First-principles data

dissociation of adsorbed NH2N into adsorbed NHN and H on Ru(10-11); RPBE//rev-vdW-DF2 (remark: not checked against measurements); reaction energy (each species adsorbed separately): -0.55 eV
the reaction CH3CH2O* → CH3CHO* + H* on Co(0001); RPBE//rev-vdW-DF2 (remark: not checked against measurements); reaction energy (each species adsorbed separately): 0.53 eV